Simulation summary

formula & space group & case & functional & remark & result \\
\hline
α-cristobalite SiO2(101) with 4.9 single silanols per nm² & - & band of the Si-O stretch of OH bonded to Si (mixed with the motion of the slab's own bonds; 2 modes per cell) at the reacting site after the step O-H* + BCl3 → O-BCl2* + HCl, 1.6 nm² cell & DFT (PBEsol) & such values missed their lab check in r2SCAN+rVV10; the product may have lower forms & harmonic vibrational frequency (intensity-weighted average) 954 cm-1 \\
dimerized 2×1 (100) surface of Si$_{0.5}$Ge$_{0.5}$ with one hydrogen atom chemisorbed on each dimer atom & - & band of the Si-H stretch of SiH bonded to three Ge (one mode per cell) at the reacting site before the step Si-H* + Hf(NEtMe)4 → Si-Hf(NEtMe)3* + HNEtMe, slab model with a cell area of 1.2 nm² & DFT (PBEsol) & one random arrangement of the alloy & ω$_{harm}$ 2095 cm-1 \\
bare (111)-oriented Ir & - & band of the umbrella of CH3 bonded to Pt (the lower in wavenumber of 2 such; 2 modes per cell) at the reacting site after the step Pt(MeCp)Me3 → C9H15Pt* + H* (Pt(MeCp)Me3 dissociates at a C-H bond of the ring's methyl), slab model with a cell area of 1.0 nm² & DFT (PBEsol) & such values missed their lab check in r2SCAN+rVV10; the product may have lower forms & harmonic vibrational frequency (intensity-weighted average) 1179 cm-1 \\
hydroxylated monoclinic HfO$_{2}$(-111) with terminal and bridging OH densities of 2.3 and 2.3 nm⁻² respectively & - & band of the rock of CH2 bonded to C and Si (mixed with the rock of CH3 bonded to C; rock of CH2 bonded to two C; the higher in wavenumber of 2 such; one mode per cell) at the reacting site after the step O-H* + Si(nPr)Cl3 → O-Si(nPr)Cl2* + HCl, slab model with a cell area of 1.3 nm² & rev-vdW-DF2 & such values missed their lab check in r2SCAN+rVV10; the product may have lower forms & ω$_{harm}$ 798 cm-1 \\
β-Si$_{3}$N$_{4}$(0001) surface terminated with 6.0 NH$_{2}$ and 6.0 NH per nm² & - & band of the C-C stretch of CH2 bonded to C and Ru (mixed with the C-C stretch of CH3 bonded to C; the lower in wavenumber of 2 such; one mode per cell) at the reacting site after the step Ru(dmbd)(CO)3 → Ru(dmbd)(CO)2* + CO (dmbd = 2,3-dimethylbutadiene), slab model with a cell area of 1.5 nm² & rev-vdW-DF2 & such values missed their lab check in r2SCAN+rVV10; the product may have lower forms & ω$_{harm}$ 1247 cm-1 \\
hydroxylated alpha-Al$_{2}$O$_{3}$ (0001) carrying 15.3 × 10¹⁴ bridging OH/cm² & - & band of the antisymmetric C-H stretch of CH3 bonded to Si (6 modes per cell) at the reacting site before the step O-SiMe3* + Al2Me6 → O-Al2Me5* + SiMe4 (earlier: SiMe3(NMe2) binds at O-H and loses NMe2 as HNMe2), slab model with a cell area of 1.4 nm² & DFT (PBEsol) & such values missed their lab check in r2SCAN+rVV10 & harmonic vibrational frequency (intensity-weighted average) 3024 cm-1 \\
(2×1) Si(001) with H termination everywhere else & - & band of the Si-Si stretch of SiH2 bonded to two Si (mixed with the Si-Si stretch of SiH3 bonded to Si; one mode per cell) at the reacting site after the step Si2H6(g) → Si2H5* + H* (at the two atoms of one dimer (bare Si and bare Si)), slab model with a cell area of 2.4 nm² & rev-vdW-DF2 & the product may have lower forms & ω$_{harm}$ 457 cm-1 \\
wurtzite GaN & P63mc & S on N's site next to a vacancy of Ga, charge -2, Cs symmetry, local vibrational mode: the 2nd highest of 4, in a phonon gap & PBEsol at r²SCAN's lattice & its lab check passed, but had no case like this & harmonic vibrational wavenumber 383 cm-1 \\
monoclinic ZrO2 & P21/c & Ge on Zr's site next to Si on Zr's site, charge -2, C1 symmetry, local vibrational mode: the 3rd highest of 3, mainly a stretch of O-Si & HSE06 at r²SCAN's lattice & its lab check passed, but had no case like this; the structure may be metastable in r2SCAN & harmonic vibrational wavenumber 880 cm-1 \\
bare (0001)-oriented Ru & - & band of the wag of H bonded to Ru and Si (2 modes per cell) at the reacting site before the step SiH2Cl* → SiH2* + Cl* (earlier: SiH2Cl2 dissociates at its bond to Cl), slab model with a cell area of 1.0 nm² & r²SCAN+rVV10 & such values missed their lab check in r2SCAN+rVV10; two H had left the Si atom beforehand, which the equation doesn't show & harmonic vibrational frequency (intensity-weighted average) 388 cm-1; harmonic vibrational frequency upon H-to-D isotopic substitution 280 cm-1 \\
4H-SiC(0001) with 1 ML of OH atop the surface Si atoms & - & band of the umbrella of CH3 bonded to N (mixed with the antisymmetric deformation of CH3 bonded to N; 6 modes per cell) at the reacting site after the step O-H* + Hf(NMe2)4 → O-Hf(NMe2)3* + HNMe2, slab model with a cell area of 1.0 nm² & r²SCAN+rVV10 & an idealized termination; the product may have lower forms & harmonic vibrational frequency (intensity-weighted average) 1442 cm-1; harmonic vibrational frequency upon H-to-D isotopic substitution 1076 cm-1 \\
(OH + H)/GaAs(110) at full coverage (one OH atop each surface Ga, one H atop each surface As) & - & band of the bend of OH bonded to Ga (5 modes per cell) at the reacting site before the step O-H* + MoO2Cl2 → O-MoO2Cl* + HCl, slab model with a cell area of 1.4 nm² & rev-vdW-DF2 & - & harmonic vibrational frequency (intensity-weighted average) 841 cm-1 \\
wurtzite AlN & P63mc & O on N's site next to O on N's site, charge -2, C1 symmetry, local vibrational mode: the only one, mainly a stretch of Al-O & RPBE at r²SCAN's lattice & may lie within the host's longitudinal optical band & harmonic vibrational wavenumber 926 cm-1 \\
bare (110)-oriented W & - & band of the antisymmetric C-H stretch of CH3 bonded to C (2 modes per cell) at the reacting site after the step EtSH → SEt* + H* (EtSH dissociates at a bond to H), slab model with a cell area of 1.1 nm² & rev-vdW-DF2 & such values missed their lab check in r2SCAN+rVV10; the product may have lower forms & harmonic vibrational frequency (intensity-weighted average) 3004 cm-1 \\
zinc-blende indium phosphide & - & phosphorus on the indium site adjacent to a carbon dopant on a phosphorus site, charge +1, C3v symmetry, local vibrational mode: the highest of 8 found about its light atoms, mainly a stretch of P-C & RPBE at r²SCAN's lattice & further local modes may be missing & harmonic vibrational frequency (64-site supercell, single k-point) 661 cm-1 \\
bare Ta(110) & - & band of the bend of CH bonded to two C and Ru (the 5th highest in wavenumber of 6 such; 2 modes per cell) at the reacting site after the step RuCp2 → Ru(C5H5)* + C5H5*, 1.2 nm² cell & r²SCAN+rVV10 & such values missed their lab check in r2SCAN+rVV10; the product may have lower forms & harmonic vibrational frequency (intensity-weighted average) 880 cm-1; harmonic vibrational frequency upon H-to-D isotopic substitution 699 cm-1 \\
2H-tungsten diselenide & - & missing selenium atom adjacent to a nitrogen dopant on a selenium site, 2H polytype, at the measured lattice, charge -1, C1 symmetry, local vibrational mode: the highest of 4 & RPBE & the ground state's spin is unsure & harmonic vibrational wavenumber 584 cm-1 \\
c-boron nitride & - & missing nitrogen atom adjacent to a carbon dopant on a nitrogen site, charge +1, Cs symmetry, local vibrational mode: the only one, mainly a stretch of B-C & HSE06 at r²SCAN's lattice & may lie within the host's longitudinal optical band & harmonic vibrational wavenumber 1364 cm-1 \\
amorphous InGaZnO4 with 6.9 OH per nm² & - & band of the bend of OH bonded to Ga and Mo (mixed with the Mo-Cl stretch of Cl bonded to Mo; the lower in wavenumber of 2 such; one mode per cell) at the reacting site after the step O-H* + MoO2Cl2 → O-MoO2Cl* + HCl, 1.2 nm² cell & DFT (PBEsol) & such values missed their lab check in r2SCAN+rVV10; one small patch, and a learned potential made the glass; the product may have lower forms; less sure, as it couples to atoms that were held & ω$_{harm}$ 416 cm-1 \\
bare (110)-oriented Mo & - & band of the symmetric Mo-C stretch of CH2 bonded to C and three Mo (mixed with the skeletal bend at Mo bonded to C and 10 Mo; one mode per cell) at the reacting site after the step Et* → CH2=CH2* + H* (earlier: Et is adsorbed alone), slab model with a cell area of 1.1 nm² & rev-vdW-DF2 & such values missed their lab check in r2SCAN+rVV10; the product may have lower forms & ω$_{harm}$ 386 cm-1 \\
c-indium(III) oxide & - & zinc dopant on an indium site adjacent to a silicon dopant on an indium site, charge 0, C1 symmetry, local vibrational mode: the 2nd highest of 4 found about its light atoms, mainly a stretch of O-Si & RPBE at r²SCAN's lattice & its lab check passed, but had no case like this; the structure may be metastable in r2SCAN & harmonic vibrational wavenumber 742 cm-1 \\
cubic yttria & No. 206 & aluminum dopant on an yttrium site adjacent to an aluminum dopant on an yttrium site, charge 0, C1 symmetry, local vibrational mode: the highest of 3, mainly a stretch of O-Al & RPBE at r²SCAN's lattice & its lab check passed, but had no case like this; the structure may be metastable in r2SCAN & harmonic vibrational wavenumber 642 cm-1 \\
zincblende ZnS(110) surface with one H$_{2}$S adsorbed per surface Zn atom and 1/3 of the molecules dissociated to SH + H & - & band of the Mo-O stretch of O bonded to Mo (the higher in wavenumber of 2 such; one mode per cell) at the reacting site after the step S-H* + MoO2Cl2 → S-MoO2Cl* + HCl, slab model with a cell area of 1.2 nm² & rev-vdW-DF2 & the product may have lower forms & ω$_{harm}$ 974 cm-1 \\
C-type scandia & - & nitrogen dopant on an oxygen site, charge -1, C1 symmetry, local vibrational mode: the only one & RPBE at r²SCAN's lattice & its lab check passed, but had no case like this; may lie within the host's longitudinal optical band & harmonic vibrational wavenumber 730 cm-1 \\